* Mn7AuN2 [P4/mmm]: r2SCAN bulk modulus B 138 GPa
* Sm2CuAs3O [Pnma, No. 62]: r2SCAN bulk modulus B 91 GPa